## wurtzite aluminum nitride in P6₃mc, B–vacancy defect pair (B(Al)–Vac(N)), charge +2, spin 1/2, about Cs symmetry, nucleus: Al with 3 N at 1.82 to 1.83 Å, 3.45 Å from the atom with the most spin
DD-PBE0 on HSE06 geometries results
remark: the isotropic part lacks core polarization
a_iso(²⁷Al): 4.60 MHz
²⁷Al anisotropic hyperfine constant b (A∥ = a + 2b): 6.88 MHz